C₃Nb₄O₂ (space group C2/m)
functional: r²SCAN
enthalpy of formation: -1.3 eV per atom

AsCuGaP₃Si₂ (space group P1)
functional: r2SCANh
enthalpy of formation: -0.3 eV per atom

Ge₂H₄NiTb₂Zn (space group P6̄m2)
functional: r²SCAN
enthalpy of formation: -0.6 eV per atom

BRe₂Ta (space group Pnma)
functional: r²SCAN
enthalpy of formation: -0.5 eV per atom